RPBE//r2SCAN+rVV10 predicts that NH3 adsorbed on a full inhibitor layer of acetic acid (bound by AcOH → C2H3O2* + ½ H2; 7.4 per nm²) on W(110) (clean surface) (simulation cell cross-section 1.48 nm²) (remark: r2SCAN+rVV10 missed its lab check on layers' densities and losses) has a molecular adsorption energy (negative if bound) of 0.05 eV.
optB88-vdW//r2SCAN+rVV10 predicts that triethylaluminium adsorbed on a full inhibitor layer of aniline (bound by aniline → C6H6N* + ½ H2; 1.9 per nm²), less one molecule per cell, on Ru(0001) (clean surface) (simulation cell cross-section 1.57 nm²) (remark: not checked against measurements) has a molecular adsorption energy (negative if bound) of -2.16 eV.
rev-vdW-DF2//r2SCAN+rVV10 gives bis(ethylbenzene)molybdenum adsorbed on a full inhibitor layer of aniline (bound by aniline → C6H6N* + ½ H2; 4.5 per nm²) on bare (100) face of TiN (simulation cell cross-section 1.78 nm²) (remark: not checked against measurements; a structure isn't fully relaxed) a molecular adsorption energy (negative if bound) of -0.64 eV.
rev-vdW-DF2//r2SCAN+rVV10 predicts that tricarbonyl(trimethylenemethane)ruthenium adsorbed on a full inhibitor layer of 2,2,6,6-tetramethyl-3,5-heptanedione (enol) (bound by Hthd + NH2* → C11H19O2* + NH3; 1.7 per nm²), less one molecule per cell, on amorphous Si3N4 with 4.3 NH2 and 4.3 NH per nm² (1.16 nm² cell) (remark: not checked against measurements; one patch of a glass that a learned potential made; the reference layer relaxed to a lower form; the slab has a lower form) has a molecular adsorption energy (negative if bound) of -0.62 eV.
ωB97M-V//r2SCAN+rVV10 gives bis(acetylacetonato)dioxomolybdenum adsorbed on amorphous Ta2O5 with 4.7 OH per nm² (1.27 nm² cell) (remark: not checked against measurements; one patch of a glass that a learned potential made; the slab has a lower form) a molecular adsorption energy (negative if bound) of -1.93 eV.
rev-vdW-DF2//r2SCAN+rVV10 predicts that CF3C2H4SH adsorbed on amorphous SiO2 surface with an OH density of 4.1 nm⁻² (simulation cell cross-section 1.45 nm²) (remark: not checked against measurements; one patch of a glass that a learned potential made; the slab has a lower form) has a molecular adsorption energy (negative if bound) of -0.69 eV.
rev-vdW-DF2//r2SCAN+rVV10 gives benzaldehyde adsorbed on Mo(110) (clean surface) (simulation cell cross-section 1.12 nm²) (remark: this method missed its lab check on desorption) a molecular adsorption energy (negative if bound) of -4.22 eV.
ωB97M-V//r2SCAN+rVV10 gives MoOCl4 adsorbed on monoclinic ZrO2(-111), hydroxylated (4.5 bridging OH per nm²) (simulation cell cross-section 1.33 nm²) (remark: not checked against measurements; includes a rearrangement of the surface) a molecular adsorption energy (negative if bound) of -2.67 eV.
r2SCAN+rVV10 predicts that bis(acetylacetonato)dicarbonylruthenium adsorbed on AlN(0001) slab in which three of every four top aluminum atoms carry NH2 and the fourth carries NH3 (simulation cell cross-section 1.00 nm²) (remark: not checked against measurements; crowded by its periodic images; the polar slab has an unscreened field) has a molecular adsorption energy (negative if bound) of -0.75 eV.
r2SCAN+rVV10 predicts that iodoethane adsorbed on amorphous Al2O3 with 7.2 OH per nm² (1.11 nm² cell) (remark: not checked against measurements; one patch of a glass that a learned potential made; the slab has a lower form) has a molecular adsorption energy (negative if bound) of -0.66 eV.
rev-vdW-DF2//r2SCAN+rVV10 predicts that aniline adsorbed on bare NiSi(010), in the setting Pnma, whose b is the shortest axis (1.13 nm² cell) (remark: not checked against measurements; the slab has a lower form) has a molecular adsorption energy (negative if bound) of -1.93 eV.
rev-vdW-DF2//r2SCAN+rVV10 gives HfCl4 adsorbed on a full inhibitor layer of 1-octanethiol (bound by OctSH → C8H17S* + ½ H2; 6.1 per nm²), less one molecule per cell, on Cu(111) (clean surface) (simulation cell cross-section 1.48 nm²) (remark: not checked against measurements) a molecular adsorption energy (negative if bound) of -0.51 eV.
RPBE//r2SCAN+rVV10 gives tricarbonyl(trimethylenemethane)ruthenium adsorbed on bare C54-TiSi2(001) (1.57 nm² cell) (remark: not checked against measurements; the slab has a lower form) a molecular adsorption energy (negative if bound) of -0.56 eV.
r2SCAN+rVV10 predicts that HfCl4 adsorbed on a full inhibitor layer of butanethiol (bound by BuSH + OH* → C4H9S* + H2O; 5.2 per nm²) on amorphous InGaZnO4 surface with an OH density of 6.9 nm⁻² (simulation cell cross-section 1.16 nm²) (remark: not checked against measurements; one patch of a glass that a learned potential made; the slab has a lower form) has a molecular adsorption energy (negative if bound) of -0.52 eV.
ωB97M-V//r2SCAN+rVV10 gives Si2H6 adsorbed on Si(100)-(2×1), with one H on each dimer atom (1.18 nm² cell) (remark: not checked against measurements) a molecular adsorption energy (negative if bound) of -0.50 eV.
rev-vdW-DF2//r2SCAN+rVV10 predicts that bis(cyclopentadienyl)dimethylhafnium adsorbed on amorphous WO3 slab with a surface OH density of 4.1 per nm², modeling the native oxide on tungsten (simulation cell cross-section 1.46 nm²) (remark: not checked against measurements; one patch of a glass that a learned potential made) has a molecular adsorption energy (negative if bound) of -0.83 eV.
optB88-vdW//r2SCAN+rVV10 predicts that H2 adsorbed on a full inhibitor layer of aniline (bound by aniline + OH* → C6H6N* + H2O; 2.7 per nm²) on amorphous TiO2 surface with an OH density of 4.1 nm⁻² (simulation cell cross-section 1.46 nm²) (remark: r2SCAN+rVV10 missed its lab check on layers' densities and losses; one patch of a glass that a learned potential made) has a molecular adsorption energy (negative if bound) of -0.19 eV.
r2SCAN+rVV10 gives tetrakis(dimethylamido)hafnium adsorbed on a full inhibitor layer of acetic acid (bound by AcOH + OH* → C2H3O2* + H2O; 4.1 per nm²), less one molecule per cell, on amorphous MoO3 with 4.1 OH/nm² (model of the native oxide on Mo) (simulation cell cross-section 1.46 nm²) (remark: not checked against measurements; a structure isn't fully relaxed; its electronic state is in doubt; one patch of a glass that a learned potential made; the reference layer relaxed to a lower form) a molecular adsorption energy (negative if bound) of -1.85 eV.
HSE06-D3(BJ)//r2SCAN+rVV10 gives aniline adsorbed on Cu2O(100) with a bridging OH density of 5.6 nm⁻², as a model of the native oxide on Cu (simulation cell cross-section 1.43 nm²) (remark: not checked against measurements) a molecular adsorption energy (negative if bound) of -0.97 eV.
rev-vdW-DF2//r2SCAN+rVV10 gives tricarbonyl(trimethylenemethane)ruthenium adsorbed on a full inhibitor layer of ethanol (bound by EtOH + OH* → C2H5O* + H2O; 5.9 per nm²), less one molecule per cell, on amorphous HfO2 surface with an OH density of 6.7 nm⁻² (simulation cell cross-section 1.19 nm²) (remark: not checked against measurements; one patch of a glass that a learned potential made) a molecular adsorption energy (negative if bound) of -0.50 eV.